Calculated properties

formula & space group & case & theory & remark & result \\
\hline
AlNi & Pm$\bar{3}$m, cubic & O bound to the Ni vacancy, O coordinated by 4 Al and 1 Ni, vacancy formation energy included, O referenced to O$_{2}$ gas and removed Ni to elemental Ni & r²SCAN & not checked against measurements & solution energy (without zero-point energy) -0.96 eV; solution energy (with zero-point energy) -0.94 eV \\
TiN & Fm$\bar{3}$m, cubic & Pd-on-N substitution, chemical-potential range limited by precipitation of the pure elements or by vacancies forming spontaneously, without other compounds as competing phases & optB86b-vdW on r2SCAN geometries & not checked against measurements & solution energy (Ti-rich, Pd from bulk Pd) 3.85 eV; solution energy (N-rich, Pd from bulk Pd) 6.36 eV \\